First-principles data

α-Al2O3 (#167), Si incorporated on the Al sublattice complexed with an O self-interstitial, charge 0, spin 1/2, about C1 symmetry, nucleus: O with 4 Al at 1.86 to 1.98 Å, 4.04 Å from the atom with the most spin | HSE06 (remark: this charge is never the stable one) | net p-electron spin within the atom's projector augmented-wave sphere: 0.023 electrons
orthorhombic HfO2 (#29), Sc incorporated on the Hf sublattice complexed with an O vacancy, charge +2, spin 1/2, on the O site with 3 Hf at a mean 2.10 Å, about C1 symmetry, nucleus: O with 2 Hf at 2.15 to 2.24 Å and 1 Sc at 2.26 Å, with the most spin | HSE06 (remark: the electron may be partly the host's own) | net p-electron spin within the atom's projector augmented-wave sphere: 0.653 electrons